First-principles data

amorphous phase of In-Ga-Zn-O with 3:2:1 cation stoichiometry, O atom (bonded to 3 In and 1 Ga at 1.88 to 2.35 Å), quenched sample no. 1, free of defects by LAK on r²SCAN geometries (remark: such values missed their lab check; a learned potential made the glass) => ¹⁷O quadrupolar coupling constant C_Q 1.56 MHz
a-InGaZnO₄ (low density, 5.24 g/cc), O atom (bonded to 2 In and 1 Ga at 1.85 to 2.06 Å), quenched sample no. 2, free of defects by LAK on r²SCAN geometries (remark: such values missed their lab check; a learned potential made the glass) => ¹⁷O quadrupolar coupling constant C_Q 4.76 MHz
Ga₂O₃ in the amorphous state, O atom (bonded to 3 Ga at 1.91 to 1.95 Å), quenched sample no. 2, free of defects by LAK on r²SCAN geometries (remark: such values missed their lab check; a learned potential made the glass) => ¹⁷O quadrupolar coupling constant C_Q 4.68 MHz
amorphous phase of In-Ga-Zn-O with 1:3:6 cation stoichiometry, O atom (bonded to 2 In, 1 Ga and 1 Zn; 3.34 Å from the defect) at an O vacancy (charge +2; the missing O was bonded to 1 In, 1 Ga and 1 Zn; nearest metals Ga at 2.3 Å, Zn at 2.4 Å, In at 2.5 Å, Ga at 2.7 Å and Zn at 3.2 Å) by r²SCAN (remark: such values missed their lab check; a learned potential made the glass) => ¹⁷O quadrupolar coupling constant C_Q 4.73 MHz, asymmetry parameter of the nuclear quadrupole interaction 0.22
amorphous phase of In-Ga-Zn-O with 3:1:2 cation stoichiometry, O atom (bonded to 2 In and 2 Zn at 1.90 to 2.24 Å), quenched sample no. 2, free of defects by r²SCAN (remark: such values missed their lab check; a learned potential made the glass) => ¹⁷O quadrupolar coupling constant C_Q -1.85 MHz, asymmetry parameter of the nuclear quadrupole interaction 0.64
amorphous In-Ga-Zn oxide (In:Ga:Zn = 4:1:1), O atom (bonded to 3 In and 1 Zn; 2.54 Å from the defect) at an O vacancy (charge 0; the missing O was bonded to 4 In; nearest metals In at 1.6 Å, In at 2.0 Å, In at 2.2 Å, In at 2.6 Å and Ga at 3.7 Å) by r²SCAN (remark: such values missed their lab check; a learned potential made the glass; it may ionize in a larger cell) => ¹⁷O quadrupolar coupling constant C_Q -1.90 MHz, asymmetry parameter of the nuclear quadrupole interaction 0.59
a-InZnO (In:Zn = 2:1), O atom (bonded to 1 In and 3 Zn; 2.82 Å from the defect) at an O vacancy holding one H (charge +1; as H on metal; the missing O was bonded to 2 In and 2 Zn; nearest metals In at 2.1 Å, Zn at 2.2 Å, Zn at 2.6 Å, In at 2.6 Å and Zn at 3.3 Å) by LAK on r²SCAN geometries (remark: such values missed their lab check; a learned potential made the glass) => ¹⁷O quadrupolar coupling constant C_Q -2.40 MHz
amorphous In-Ga-Zn oxide (In:Ga:Zn = 2:1:2), O atom (bonded to 1 In, 1 Ga and 1 Zn; 3.47 Å from the defect) at an O vacancy (charge +2; the missing O was bonded to 2 In, 1 Ga and 1 Zn; nearest metals Zn at 2.0 Å, Ga at 2.4 Å, In at 2.4 Å, In at 2.4 Å and Zn at 3.2 Å) by r²SCAN (remark: such values missed their lab check; a learned potential made the glass; includes a lasting rearrangement of the glass) => ¹⁷O quadrupolar coupling constant C_Q 4.57 MHz, asymmetry parameter of the nuclear quadrupole interaction 0.27
a-InZnO (In:Zn = 1:1), O atom (bonded to 2 In and 1 Zn; to 3 In without the defect; 1.48 Å from the defect) at interstitial H (charge -1; as a hydroxyl; nearest metals Zn at 2.5 Å, In at 2.6 Å, In at 2.7 Å, Zn at 2.8 Å and In at 2.8 Å) by HSE06 on r²SCAN geometries (remark: such values missed their lab check; a learned potential made the glass; it may ionize in a larger cell; metals trap two of the electrons, and in HSE06 such forms are almost never as stable as charge +1; includes a lasting rearrangement of the glass) => ¹⁷O quadrupolar coupling constant C_Q 4.03 MHz
amorphous Ga-Zn oxide (Ga:Zn = 5:1), O atom (bonded to 2 Ga and 1 Zn; 3.06 Å from the defect) at an O vacancy holding one H (charge -1; as H on metal; the missing O was bonded to 3 Ga; nearest metals Ga at 1.5 Å, Ga at 1.7 Å, Ga at 1.9 Å, Ga at 3.3 Å and Ga at 3.5 Å) by r²SCAN (remark: such values missed their lab check; a learned potential made the glass; metals trap two of the electrons, and in HSE06 such forms are almost never as stable as charge +1) => ¹⁷O quadrupolar coupling constant C_Q 5.18 MHz, asymmetry parameter of the nuclear quadrupole interaction 0.32
amorphous phase of In-Ga-Zn-O with 4:2:3 cation stoichiometry, O atom (bonded to 3 In at 2.06 to 2.25 Å), quenched sample no. 5, free of defects by r²SCAN (remark: such values missed their lab check; a learned potential made the glass) => ¹⁷O quadrupolar coupling constant C_Q -3.19 MHz, asymmetry parameter of the nuclear quadrupole interaction 0.85
amorphous In-Ga-Zn oxide (In:Ga:Zn = 2:1:1), O atom (bonded to 2 In and 2 Zn; 2.89 Å from the defect) at interstitial H (charge -1; as a hydroxyl; nearest metals Zn at 2.4 Å, Zn at 2.5 Å, In at 2.6 Å, In at 2.8 Å and In at 3.0 Å) by LAK on r²SCAN geometries (remark: such values missed their lab check; a learned potential made the glass; metals trap two of the electrons, and in HSE06 such forms are almost never as stable as charge +1) => ¹⁷O quadrupolar coupling constant C_Q -2.62 MHz
amorphous phase of In-Ga-Zn-O with 1:1:2 cation stoichiometry, O atom (bonded to 2 In and 1 Zn; 3.82 Å from the defect) at interstitial H (charge +1; as a hydroxyl; nearest metals Zn at 2.3 Å, In at 2.5 Å, Zn at 2.6 Å, In at 2.7 Å and Zn at 3.2 Å) by HSE06 on r²SCAN geometries (remark: such values missed their lab check; a learned potential made the glass) => ¹⁷O quadrupolar coupling constant C_Q 6.16 MHz
amorphous phase of In-Ga-Zn-O with 1:1:4 cation stoichiometry, O atom (bonded to 1 In, 1 Ga and 2 Zn at 1.81 to 2.59 Å), quenched sample no. 2, free of defects by HSE06 on r²SCAN geometries (remark: such values missed their lab check; a learned potential made the glass) => ¹⁷O quadrupolar coupling constant C_Q 2.18 MHz
a-InGaO (In:Ga = 1:1), O atom (bonded to 3 In and 1 Ga; 3.76 Å from the defect) at interstitial H (charge -1; as a hydroxyl; nearest metals Ga at 2.5 Å, In at 2.6 Å, In at 2.8 Å, In at 2.9 Å and In at 3.0 Å) by HSE06 on r²SCAN geometries (remark: such values missed their lab check; a learned potential made the glass; metals trap two of the electrons, and in HSE06 such forms are almost never as stable as charge +1; includes a lasting rearrangement of the glass) => ¹⁷O quadrupolar coupling constant C_Q -2.07 MHz
a-GaZnO (Ga:Zn = 1:5), O atom (bonded to 1 Ga and 3 Zn at 1.90 to 2.02 Å), quenched sample no. 2, free of defects by r²SCAN with semicore states (remark: such values missed their lab check; a learned potential made the glass) => ¹⁷O quadrupolar coupling constant C_Q 1.38 MHz
a-InGaO (In:Ga = 1:2), O atom (bonded to 3 In and 1 Ga; to 2 In and 1 Ga without the defect; 2.74 Å from the defect) at an O vacancy (charge +2; the missing O was bonded to 4 In; nearest metals In at 2.0 Å, In at 2.2 Å, In at 2.5 Å, Ga at 3.2 Å and In at 3.5 Å) by LAK on r²SCAN geometries (remark: such values missed their lab check; a learned potential made the glass; includes a lasting rearrangement of the glass) => ¹⁷O quadrupolar coupling constant C_Q 5.69 MHz
a-InGaO (In:Ga = 3:1), O atom (bonded to 4 In; 2.94 Å from the defect) at an O vacancy holding one H (charge +1; as H on metal; the missing O was bonded to 1 In and 2 Ga; nearest metals Ga at 1.7 Å, In at 2.2 Å, Ga at 2.4 Å, Ga at 2.7 Å and Ga at 3.5 Å) by HSE06 on r²SCAN geometries (remark: such values missed their lab check; a learned potential made the glass) => ¹⁷O quadrupolar coupling constant C_Q 2.89 MHz
amorphous In-Ga-Zn oxide (In:Ga:Zn = 5:1:6), O atom (bonded to 2 In, 1 Ga and 1 Zn; 3.01 Å from the defect) at interstitial H (charge -1; as a hydroxyl; nearest metals In at 2.6 Å, In at 2.7 Å, In at 2.7 Å, Zn at 2.8 Å and Ga at 2.9 Å) by r²SCAN (remark: such values missed their lab check; a learned potential made the glass; metals trap two of the electrons, and in HSE06 such forms are almost never as stable as charge +1; includes a lasting rearrangement of the glass) => ¹⁷O quadrupolar coupling constant C_Q 3.04 MHz, asymmetry parameter of the nuclear quadrupole interaction 0.59
amorphous phase of In-Ga-Zn-O with 5:1:3 cation stoichiometry, O atom (bonded to 4 In; 3.64 Å from the defect) at an O vacancy holding one H (charge +1; as H on metal; the missing O was bonded to 2 In and 2 Zn; nearest metals Zn at 1.7 Å, In at 2.5 Å, In at 2.7 Å, Zn at 2.8 Å and Ga at 3.1 Å) by r²SCAN (remark: such values missed their lab check; a learned potential made the glass; includes a lasting rearrangement of the glass; the sign means little, as η is near 1) => ¹⁷O quadrupolar coupling constant C_Q 1.18 MHz, asymmetry parameter of the nuclear quadrupole interaction 0.92
a-InZnO (In:Zn = 1:3), O atom (bonded to 2 In and 2 Zn at 1.98 to 2.25 Å), quenched sample no. 1, free of defects by r²SCAN (remark: such values missed their lab check; a learned potential made the glass) => ¹⁷O quadrupolar coupling constant C_Q 1.79 MHz, asymmetry parameter of the nuclear quadrupole interaction 0.57
amorphous In-Ga oxide (In:Ga = 1:5), O atom (bonded to 3 Ga; 2.95 Å from the defect) at interstitial H (charge -1; as H on metal; nearest metals Ga at 1.5 Å, Ga at 2.5 Å, In at 2.5 Å, Ga at 3.0 Å and Ga at 3.2 Å) by HSE06 on r²SCAN geometries (remark: such values missed their lab check; a learned potential made the glass; usually not the lowest form at this charge; includes a lasting rearrangement of the glass) => ¹⁷O quadrupolar coupling constant C_Q 5.74 MHz
amorphous phase of In-Ga-Zn-O with 1:3:2 cation stoichiometry, O atom (bonded to 1 Ga and 2 Zn at 1.81 to 1.96 Å), quenched sample no. 3, free of defects by LAK on r²SCAN geometries (remark: such values missed their lab check; a learned potential made the glass; the sign means little, as η is near 1) => ¹⁷O quadrupolar coupling constant C_Q -3.36 MHz
a-InZnO (In:Zn = 5:1), O atom (bonded to 3 In at 2.01 to 2.09 Å), quenched sample no. 1, free of defects by r²SCAN (remark: such values missed their lab check; a learned potential made the glass) => ¹⁷O quadrupolar coupling constant C_Q 6.15 MHz, asymmetry parameter of the nuclear quadrupole interaction 0.59